Calculated properties

Compound & Space group & System & Theory & Remark & Surface energy [J/m2] \\
\hline
rhombohedral BaRh$_{2}$Zn & R3m & (11$\bar{2}$0) face, film thickness 8.7 Å & r2SCAN+SOC & - & 1.2 \\
trigonal CsSnSbBr$_{6}$ & P312 & (11$\bar{2}$0) face, film thickness 11.2 Å & DFT-r2SCAN & - & 0.0 \\
La3P2 & R-3m & (11-20) surface, 4.1 Å film & WC & doubtful: it includes the strain energy of another functional's geometry & 1.1 \\
orthorhombic Co$_{2}$Pd$_{2}$Ni$_{3}$ & Imm2 & (110) face, film thickness 10.4 Å & SOGGA & doubtful: it includes the strain energy of another functional's geometry & 2.2 \\
Zr2CrN3 & Immm & (010) surface, 9.0 Å film & HISS & doubtful: it includes the strain energy of another functional's geometry & 1.2 \\
hexagonal La$_{2}$AgSi$_{3}$ & P$\bar{6}$m2 & (11$\bar{2}$0) face, film thickness 4.2 Å & r2SCAN+SOC & doubtful: it includes the strain energy of another functional's geometry & 1.1 \\
V3SiC & Pnma & (001) surface, 16.7 Å film & DFT-r2SCAN & - & 2.9 \\
LaPt2Zn2 & I4/mmm & (100) surface, 4.0 Å film & DFT-r2SCAN & - & 1.2 \\
monoclinic ZrSnO$_{4}$ & C2/c & (001) face, film thickness 5.7 Å & rigid-ion Morse (force field) & - & 2.3 \\
tetragonal Ta$_{5}$Ga$_{3}$ & I4/mcm & (101) face, film thickness 11.3 Å & HSE12s & doubtful: it includes the strain energy of another functional's geometry & 2.5 \\
trigonal CsScCdCl$_{6}$ & P312 & (11$\bar{2}$0) face, film thickness 6.7 Å & PET-OMat-S (machine-learned potential) & - & 0.1 \\
monoclinic Ba$_{2}$GeO$_{2}$Te$_{2}$ & P2$_{1}$/m & (110) face, film thickness 9.3 Å & DFT-PBEsol & - & 0.5 \\
hexagonal V$_{4}$AuAsN$_{2}$ & P$\bar{6}$m2 & (11$\bar{2}$0) face, film thickness 7.5 Å & DFT-r2SCAN & - & 1.8 \\
orthorhombic NbPtGe & Pnma & (001) face, film thickness 11.2 Å & DFT-HSE06 & doubtful: it includes the strain energy of another functional's geometry & 2.0 \\
tetragonal TiCoPtGa & I$\bar{4}$m2 & (100) face, film thickness 9.6 Å & DFT-HSE06 & doubtful: it includes the strain energy of another functional's geometry & 2.5 \\
tetragonal CaY$_{2}$Pd & P4/mmm & (110) face, film thickness 7.5 Å & DFT-PBEsol & - & 0.8 \\
hexagonal LaPt$_{2}$Ga & P6$_{3}$/mmc & (11$\bar{2}$0) face, film thickness 10.9 Å & vdW-DF-C09 & doubtful: it includes the strain energy of another functional's geometry & 1.6 \\
tetragonal Ti$_{3}$MoNi$_{2}$ & P4/mmm & (110) face, film thickness 4.4 Å & DFT-r2SCAN & - & 2.1 \\
tetragonal GdCuGa$_{3}$ & I4mm & (100) face, film thickness 4.1 Å & DFT-PBEsol & - & 1.2 \\
tetragonal TaPtZn$_{2}$ & P4mm & (110) face, film thickness 6.0 Å & DFT-PBEsol & - & 1.9 \\
tetragonal MnFeAl$_{2}$ & I$\bar{4}$m2 & (100) face, film thickness 7.2 Å & DFT-PBEsol & - & 2.2 \\
NbCrN & P4/nmm & (110) surface, 6.4 Å film & DFT-HSE06 & doubtful: it includes the strain energy of another functional's geometry & 2.4 \\
VNiGa & I4mm & (110) surface, 7.5 Å film & DFT-r2SCAN & - & 1.9 \\
tetragonal Sr$_{2}$YCu$_{3}$O$_{6}$ & P4/mmm & (101) face, film thickness 7.1 Å & BEEF-vdW & doubtful: it includes the strain energy of another functional's geometry & 0.7 \\